Ga<sub>2</sub>Al<sub>3</sub>P<sub>3</sub>As<sub>2</sub> (Cm) (under biaxial strain of -1.5% in the (100) plane) was studied in DFT (PBE), where its electron effective mass m* equals 0.35 m₀.
Within r2SCAN meta-GGA, SnSi<sub>3</sub>Ge<sub>4</sub> (P-4m2) (ε_[001] = -0.8%, uniaxial) is found to have an electron effective mass m* of 0.29 m₀.
Mg<sub>2</sub>TiSiO<sub>6</sub> (Cm) was studied in DFT-LDA, where its electron effective mass m* equals 1.73 m₀.
GeSiO<sub>4</sub> (Cc) (under biaxial strain of +2% in the (100) plane) was studied in r2SCAN meta-GGA, where its electron effective mass m* equals 0.52 m₀.
1T-HfSe2 (P-3m1) was studied in rev-vdW-DF2, where its electron effective mass m* equals 0.44 m₀.
Within DFT (PBEsol), GeSi<sub>3</sub> (R3m) is found to have an electron effective mass m* of 0.27 m₀.
CsAuO (Cmcm) was studied in PBE+U+D3, where its electron effective mass m* equals 1.16 m₀.
Al<sub>2</sub>GaBAs<sub>4</sub> (P-42m) (under biaxial strain of +1.2% in the (001) plane) was studied in r²SCAN+rVV10, where its electron effective mass m* equals 0.21 m₀.
Within DFT (PBEsol), a two-dimensional (2D) nanosheet of SnSiS<sub>2</sub>Se<sub>2</sub> (biaxial in-plane strain ε = +3%) (remark: doubtful: the gap is so narrow that the bands may be inverted) is found to have an electron effective mass m* of 0.22 m₀.
Within DFT (PBEsol), Cd4SiS6 (Cc) (+5.4% shear strain between [010] and [100]) is found to have an electron effective mass m* of 0.18 m₀.
Within mBJ, AlB<sub>2</sub>N<sub>3</sub> (Imm2) (+2.25% shear deformation between [010] and [001]) is found to have an electron effective mass m* of 0.43 m₀.
Within DFT-LDA, ScYGaN3 (Cm) is found to have an electron effective mass m* of 0.33 m₀.